orthorhombic PtPdCoMn (space group Pmm2), with the lattice vectors of MnCoPdNi; PBE; near-Fermi-level density of states (DOS, window half-width ≈ 0.2 eV) 0.952 states/eV per atom; average Fermi velocity 2.736 10⁵ m/s; electron spin polarization in an energy window around E_F -23.67 %; largest atomic spin magnetic moment 3.403 μB
Ti3Ru5 (space group Im-3m); r²SCAN; near-Fermi-level density of states (DOS, window half-width ≈ 0.2 eV) 0.715 states/eV per atom; electron spin polarization in an energy window around E_F -16.69 %; largest atomic spin magnetic moment 1.401 μB
NbW2CN2 (space group P-6m2); PBEsol; near-Fermi-level density of states (DOS, window half-width ≈ 0.2 eV) 0.293 states/eV per atom; ħω_p (directional average) 4.649 eV; intraband plasma energy for polarisation parallel to the basal plane 4.730 eV; bare c-axis plasma frequency ω_p,c 4.482 eV; orientation-averaged ρλ product 12.28 10⁻¹⁶ Ω m²; resistivity–mean free path product in the basal plane 12.10 10⁻¹⁶ Ω m²
rhombohedral In2NAs (space group R3m); PBE; near-Fermi-level density of states (DOS, window half-width ≈ 0.2 eV) 0.118 states/eV per atom
trigonal W3TaTi2 (space group P3m1), +0.8% equibiaxial strain in (0001); rVV10; near-Fermi-level density of states (DOS, window half-width ≈ 0.2 eV) 1.131 states/eV per atom; strain energy E_s 2.237 meV atom⁻¹; half-trace of the in-plane stress tensor (compression negative) 2.648 GPa
NiCu2Al (space group Cmmm), +3% biaxial strain in the (010) plane; rev-vdW-DF2; near-Fermi-level density of states (DOS, window half-width ≈ 0.2 eV) 0.528 states/eV per atom; average Fermi velocity 4.778 10⁵ m/s
cubic SnCoNi2 (space group F-43m); WC (remark: not the ground state); near-Fermi-level density of states (DOS, window half-width ≈ 0.2 eV) 1.370 states/eV per atom; average Fermi velocity 2.058 10⁵ m/s; electron spin polarization in an energy window around E_F -51.20 %; largest atomic spin magnetic moment 0.743 μB
rhombohedral NbVCSi (space group R3m), with the lattice vectors of TiNbCSi; PBE; near-Fermi-level density of states (DOS, window half-width ≈ 0.2 eV) 0.932 states/eV per atom; average Fermi velocity 3.369 10⁵ m/s